Simulation summary

β-Nb2C (P-31m), (11-22) surface
functional: r²SCAN
E_vac − E_F: 3.68 eV

BaNbS3 (P63/mmc), (10-10) surface
functional: GGA-PBEsol
E_vac − E_F: 3.45 eV

BaMg2 (P63/mmc), (10-10) surface
functional: r²SCAN
E_vac − E_F: 2.34 eV

potassium manganate (Pnma), (001) face
functional: r²SCAN
E_vac − E_F: 3.65 eV

La3Pd4Ga7 (C2/m), (112) surface
functional: r²SCAN
E_vac − E_F: 3.65 eV

Lu2BiO2 (I4/mmm), (105) surface
functional: r²SCAN
E_vac − E_F: 3.91 eV

Sc4ZrN4 (I4/m), (310) face
functional: r2SCAN+rVV10
E_vac − E_F: 2.61 eV

SmMn2Si2 (I4/mmm), (001) face
functional: r²SCAN
E_vac − E_F: 2.63 eV

Hf3Si2 (P4/mbm), (211) face
functional: r²SCAN
E_vac − E_F: 3.85 eV

BiScS2 (P2_1/m), (101) face
functional: r²SCAN
E_vac − E_F: 4.67 eV

Pd13Al2 (C2/m), (201) face
functional: r²SCAN
E_vac − E_F: 5.05 eV

Mg5Ag3 (I4/mcm), (210) face
functional: r²SCAN
E_vac − E_F: 3.94 eV